Calculated properties

Ba2MnWO6 (I4/mmm, #139), Mo at the W position (Mo(W)), 1/4 substitution
functional: r2SCAN meta-GGA
remark: not the ground state; doubtful: it includes the strain energy of another functional's geometry
energy of substitution: 1.3 eV